First-principles data

## reaction Rh(EtCp)(chd)* → Rh(chd)* + (EtCp)* on Rh(111) precovered with 10.2 H per nm², 1.57 nm² cell, chd: 1,3-cyclohexadiene
RPBE//rev-vdW-DF2 results
remark: DFT didn't follow the whole path; the saddle is mainly another motion than the bond's breaking; the reactant is unbound in this method, so this means little
activation barrier from the adsorbed reactant: 1.19 eV

## SiH4* → SiH3* + H* on acac-precovered Ir(211) (1.6 acac/nm²), 1.82 nm² cell, acac: acetylacetonate
optB88-vdW//rev-vdW-DF2 results
remark: the same calculation in rev-vdW-DF2 missed its lab check on clean surfaces' barriers; the layer rearranges into a lower form than its reference; it may split as it lands; the layer has a lower arrangement that the search missed; counts from the reactant's rearranged layer; the search may have missed a lower arrangement of the layer; the saddle is mainly another motion than the bond's breaking; further bonds break past the saddle
activation barrier from the adsorbed reactant: 0.45 eV

## formation of C* and F* from surface-bound CF on the (0001) facet of Ru with preadsorbed I at an areal density of 5.9 nm⁻², 1.02 nm² cell
rev-vdW-DF2 results
remark: this method missed its lab check on clean surfaces' barriers
activation barrier from the adsorbed reactant: 1.10 eV
reverse activation barrier from the separately adsorbed products: 1.25 eV
energy of the transition state less that on the clean surface, both relative to the gas: 0.58 eV

## reaction MoCp2Cl2* → MoCpCl2* + (Cp)* on Mo(110) precovered with 3.4 C2H5 per nm², 1.75 nm² cell
RPBE//rev-vdW-DF2 results
remark: an adsorbed state may be short-lived; it may split as it lands; only an estimate, as no saddle converged
activation barrier from the adsorbed reactant: 0.50 eV